## TiMo [Pmmn]
r2SCAN results
lightness in the CIE L*a*b* color space: 81
CIELAB a* (+ red, − green): 0.00
CIELAB b*: 3
colour coordinate C* (CIELAB): 3